DFT results

compound	system	method	remark	ΔE$_{rxn}$ for the ligand-uptake step [eV]
bare bixbyite-type Y$_{2}$O$_{3}$(111)	reaction Y* + CH3SH(g) → Y(SCH3)* + H* (on O) at a top Y atom (originally bonded to 5 O), 1.94 nm² supercell	rev-vdW-DF2//r²SCAN+rVV10	not checked against measurements; a state may be metastable	-1.81
fluorinated ($\bar{1}$11)-oriented slab of monoclinic ZrO$_{2}$ with 18.0 × 10¹⁴ fluorine atoms per cm²	reaction Zr(SCH3)3* + F* + CH3SH(g) → Zr(SCH3)4* + HF(g) at a top Zr atom (originally bonded to 6 F; already out on the surface, 6.4 Å from its lattice site), rebuilt surface geometry, in-plane cell area 1.33 nm²	HSE06-D3(BJ)//r²SCAN+rVV10	not checked against measurements; a state may be metastable; includes a rearrangement of the surface; the surface has many rebuilt forms, and lower ones may exist; the surface is metastable, as it has a lower form	0.59
α-AlF$_{3}$(01$\bar{1}$2) at the pentacoordinated surface site	reaction Al* + NMe3(g) → Al(NMe3)* at a top Al atom (originally bonded to 5 F), 1.92 nm² supercell	ωB97M-V//r²SCAN+rVV10	not checked against measurements	-1.89
β-PbF$_{2}$ (111) surface	reaction Pb* + F* + SiCl4(g) → PbCl* + SiFCl3(g) at a top Pb atom (originally bonded to 7 F), 1.35 nm² supercell	RPBE//r²SCAN+rVV10	not checked against measurements; may include a rearrangement of the surface	0.31
GaN(0001), with three F for every four top Ga atoms	reaction Ga* + F* + SiI4(g) → GaI* + SiFI3(g) at a top Ga atom (originally bonded to 3 N and 3 F), 1.40 nm² cell	rev-vdW-DF2//r²SCAN+rVV10	not checked against measurements; the polar slab has an unscreened field	-1.38
amorphous ZrF$_{4}$	reaction Zr* + CO(g) → Zr(CO)* at a top Zr atom (originally bonded to 6 F), 1.39 nm² supercell	RPBE//r²SCAN+rVV10	not checked against measurements; one site of one small amorphous model	0.18
β-ZrF$_{4}$(100) plus one ZrF$_{4}$ formula unit	reaction Zr(OCH3)* + F* + Si(CH3)3(OCH3)(g) → Zr(OCH3)2* + SiF(CH3)3(g) at the added Zr atom (originally bonded to 6 F), 1.54 nm² supercell	rev-vdW-DF2//r²SCAN+rVV10	not checked against measurements; a state may be metastable	-0.42
ZnF$_{2}$(110) with an extra ZnF$_{2}$ formula unit	reaction Zn(HCOO)* + F* + HCOOH(g) → Zn(HCOO)2* + HF(g) at the added Zn atom (originally bonded to 5 F), 1.65 nm² supercell	RPBE//r²SCAN+rVV10	not checked against measurements	0.06